crystal & space group & system & functional & remark & result & experimental value \\
\hline
triclinic C$_{30}$H$_{16}$N$_{9}$ & P-1 & - & r2SCAN+D3(BJ) & - & longest distance from N to its first shell of neighbours 1.474 Å & - \\
tetragonal Co$_{2}$AuSn & P4/mmm & - & LDA & - & volume 14 Å³ per atom & - \\
trigonal SrLaPt$_{2}$P$_{2}$ & P-3m1 & - & r2SCAN & - & volume 22 Å³ per atom & - \\
cubic NbVF$_{6}$ & Fm-3m & - & SCAN & not the ground state & magnetic moment 0.2 μB per atom & - \\
trigonal RaBi$_{2}$O$_{6}$ & P-31m & - & MS-PBEl & - & volume 19 Å³ per atom & - \\
orthorhombic Sr$_{2}$Ta$_{2}$O$_{7}$ (strontium pyrotantalate) & Cmc2$_{1}$ & +0.75% strain applied along the [010] axis & HSE06 & - & calculated smallest direct gap 4.383 eV & unstrained Sr2Ta2O7 (Cmcm): band gap = 4.5 eV \\
triclinic C$_{20}$H$_{20}$AsF$_{6}$O$_{4}$S$_{12}$ & P-1 & external pressure of 3 GPa & rVV10 & without LO-TO splitting & highest zone-center phonon 3117 cm⁻¹ & - \\
orthorhombic W$_{3}$MoSe$_{6}$Te$_{2}$ & Pmm2 & +4.5% shear, axes [010] and [001] & r2SCAN+rVV10 & - & hole mass (harmonic mean over directions) 1.006 m_e & - \\